First-principles data

formula & symmetry & case & theory & remark & result & measured \\
\hline
SrRhZnIn & R3m & - & DFT-HSE06 & doubtful: the average over energy may be far from the value at the Fermi level itself, and can even change the other way & density of states within about 0.4 eV of the Fermi level 0.443 states/eV per atom & - \\
W$_2$MoReS$_8$ & Imm2 & Sb on the W site, 1 in 4 & DFT-r2SCAN & doubtful: the average over energy may be far from the value at the Fermi level itself, and can even change the other way & density of states within about 0.4 eV of the Fermi level 0.334 states/eV per atom & - \\
ordered Cd$_{0.8}$Zn$_{0.2}$S & - & slab model of the (010) surface, about 10 Å thick ({110} on the underlying cubic axes) & DFT-PBEsol & - & electron affinity 4.30 eV & - \\
ScRhAs & Pnma & (001)-oriented surface, 11.2 Å film & SG4 & - & density of states within about 0.2 eV of the Fermi level 0.770 states/eV per atom & - \\
In4Ga3N7 & I-4m2 & C substituting for N (site 1 of 4), 7.14% C & DFT-r2SCAN & - & lattice constant a 3.364 Å; lattice constant c 34.06 Å; mean distance from the doped site to its 4 nearest neighbours 2.088 Å; change in volume per atom 0.726 % & - \\
CuAg3In4Te8 & Cm & - & DFT-HSE06 & doubtful: it includes the strain energy of another functional's geometry & energy of mixing from AgInTe2 and CuInTe2 in the Pmn21 structure 2.103 meV/atom & - \\
ordered Pb$_4$CdSe$_{0.5}$S$_{2.5}$Te$_2$ & Cm & - & DFT-HSE06 & - & volume 28.8 Å³/atom & - \\
Pd$_8$SnAs$_2$ & P$\bar{1}$ & (100)-oriented surface, 8.9 Å film & DFT-r2SCAN & - & surface energy 1.17 J/m2 & - \\
MgYCu & P-62m & - & DFT-r2SCAN & - & volume 21.3 Å³/atom & - \\
Pb$_3$CdSSe$_3$ & - & 2D form & DFT (LDA) & doubtful & electron affinity 3.86 eV & - \\
RuPdGa$_2$ & - & slab model of the (110) surface, about 9 Å thick, with Sn for the outermost Ga & DFT-PBEsol & - & density of states within about 0.2 eV of the Fermi level 0.447 states/eV per atom & - \\
TiTa$_4$Mn$_5$ & P4/mmm & (110)-oriented surface, 6.4 Å film & DFT-PBEsol & - & density of states within about 0.2 eV of the Fermi level 1.071 states/eV per atom; spin polarisation near the Fermi level -35.78 %; largest spin moment on one atom 1.781 μB & - \\
Ga$_7$As$_5$Sb$_2$ & P1 & neutral O in an interstitial position, 28-atom cell & DFT-HSE06 & - & largest shift of a host atom 0.546 Å & - \\
Fe7Ir & I4/mmm & neutral Fe vacancy (site 2 of 3), 32-atom cell & MS0 & - & density of states within about 0.4 eV of the Fermi level 0.788 states/eV per atom; spin polarisation near the Fermi level -5.90 %; net spin moment of the cell 73.25 μB; largest spin moment on one atom 2.839 μB & - \\
Hf$_2$TiTaN & P4/mmm & Zr on the Hf site, 1 in 12 & optPBE-vdW & - & density of states within about 0.4 eV of the Fermi level 0.765 states/eV per atom & - \\
Y$_5$Ru$_4$Ni & P4/mmm & - & DFT-PBEsol & - & density of states within about 0.2 eV of the Fermi level 0.567 states/eV per atom; shear modulus (Hill average) 49.36 GPa; Young's modulus (Hill average) 129.9 GPa; elastic constant C11 211.9 GPa; elastic constant C12 70.02 GPa; elastic constant C13 74.39 GPa & - \\
Hf2MoO6 & C2/m & - & HISS & doubtful: the result may have an error that comes from the set-up or the analysis & largest spin moment on one atom 1.293 μB & - \\
Ga$_3$BN$_3$P & P3m1 & (11$\bar{2}$0)-oriented surface, 7.9 Å film & HISS & - & calculated band gap 2.37 eV & - \\
CsSrSbBr$_6$ & P312 & (11$\bar{2}$0)-oriented surface, 3.8 Å film & DFT-HSE06 & doubtful: the cells may differ in a second way, such as a distortion that only some of them made, so their differences needn't come from the stated change & ionization energy 6.83 eV & - \\
MgNiP & P4/nmm & - & DFT-r2SCAN & - & volume 14.0 Å³/atom & - \\
Bi$_2$CuO$_4$ (copper bismuth oxide) & I4/mmm & (100)-oriented surface, 7.8 Å film & HISS & doubtful: it includes the strain energy of another functional's geometry & surface energy 0.58 J/m2 & - \\
glaserite-type Rb3LuP2O8 & - & neutral Rb monovacancy (7-fold site), 42-atom host supercell & DFT-HSE06 & doubtful: the run may have ended in a false, metastable or unconverged electronic or spin state & calculated widest gap near the Fermi level 6.353 eV; calculated gap between filled and empty levels 0.000 eV; largest spin moment on one atom 0.088 μB & - \\
Mo2C & P-31m & (10-10) surface, 18.0 Å film & vdW-DF-cx & - & work function 4.16 eV & Mo2C (phase not stated): work function = 4.74 eV \\
YRuSn$_2$ & Cmcm & - & DFT-PBEsol & - & volume 21.1 Å³/atom & - \\